{"formula": "lanthanum indium germanide La3In4Ge", "sg": "I4/mcm", "case": "r2SCAN structure", "xc": "HSE06 + Boltzmann transport with a constant mean free path", "remark": "the same calculation in r2SCAN missed its lab check; the mean Hall coefficient's sign depends on the scattering that is assumed", "ordinary Hall effect (OHE) coefficient in a weak a-axis magnetic field at 295 K (negative for electrons) [×10⁻¹⁰ m³/C]": -1.64, "low-field ordinary R_H (295 K, H ∥ c) [×10⁻¹⁰ m³/C]": 1.87, "direction-averaged initial slope dρ_H/dB of the ordinary Hall resistivity at 295 K (negative if electron-like) [×10⁻¹⁰ m³/C]": -0.471}